Computed values

formula  system  functional  remark  nearest-neighbour distance from the molecule's H to surface Si [angstrom]  height of the precursor's Ru relative to the undisturbed layer's topmost non-H atom [angstrom]  net Bader charge of the adsorbed molecule [e]
a-SiO$_{2}$ with a surface OH coverage of 4.1 per nm²  tricarbonyl(trimethylenemethane)ruthenium adsorbed on a full inhibitor layer of (dimethylamino)trimethylsilane (bound by SiMe3(NMe2) + H* → SiC3H9* + C2H7N; 2.8 per nm²), less one molecule per cell,, 1.45 nm² of surface per supercell  r2SCAN+rVV10  one patch of a glass that a learned potential made; the slab has a lower form  3.04  0.5  -0.01